How well do first-principles methods describe Er2SiO5 (C2/c)?

Density. Calculations give 7.35 g/cm³ with r2SCAN. In the lab it is 6.8 g/cm³.